Calculated properties

Within r2SCAN+rVV10, NiTa4Te4 (Pbam) is found to have a per-atom electron population of the occupied Te(5p) states of 4.3 and an occupied Te 5p band center relative to the Fermi level of -3.12 eV. Sr$_2$MgNi$_4$Ge$_3$ (P$\bar{4}$m2, tetragonal) was studied in r²SCAN, where its per-atom electron population of the occupied Ni(3d) states equals 9.0, its occupied Ni 3d band center relative to the Fermi level equals -1.79 eV, its per-atom electron population of the occupied Ge(4s) states equals 1.6, its occupied Ge 4s band center relative to the Fermi level equals -8.85 eV, its per-atom electron population of the occupied Ge(4p) states equals 3.5 and its occupied Ge 4p band center relative to the Fermi level equals -3.00 eV. Sr2AuGa7 (P-4m2) was studied in r²SCAN, where its real relative permittivity (n² − k²) at 633 nm equals -1.7 and its optical dielectric constant (imaginary part, 633 nm) equals 27. Within r²SCAN, PtAu2Sn6 (P-31m) is found to have a V$_{zz}$(Sn) of -11.9 ×10²¹ V/m² and a Sn quadrupolar asymmetry parameter η$_Q$ of 0.44.